Simulation summary

Task: estimate the HSE06 on r²SCAN geometries result for an In atom (neighbours O at 2.03, 2.13, 2.14, 2.14 and 2.59 Å; nearest metal In at 3.15 Å; 5.29 Å from the defect) at an O vacancy holding one H (charge 0; as H on metal; the missing O was bonded to 2 In, 1 Ga and 1 Zn; nearest metals Ga at 1.8 Å, Zn at 1.8 Å, In at 2.3 Å, In at 3.5 Å and In at 3.6 Å) in amorphous InGaZnO4 (cooled at 270 K/ps) (remark: not checked against measurements; a learned potential made the glass; this method's Ga and In couplings were 30 to 70% too small in two measured radicals; the isotropic part lacks core polarization; this form is never the stable one in HSE06).
Answer: A_iso(¹¹⁵In) 301 MHz, principal hyperfine parameter Aii of ¹¹⁵In (smallest in magnitude) 280 MHz, ¹¹⁵In hyperfine coupling tensor principal component (intermediate in magnitude) 284 MHz and ¹¹⁵In HFCC (largest-magnitude principal component) 339 MHz